DFT results

Q: What does r2SCAN+rVV10 give for Hf2ReS3Se2Te (Cm)?
A: The V/N is 22.8 Å³/atom.

Q: What does r2SCAN+rVV10 give for YAgSe2 (yttrium silver selenide) (P-42_1m) (remark: doubtful: it includes the strain energy of another functional's geometry)?
A: The formation energy per atom is -1.44 eV/atom.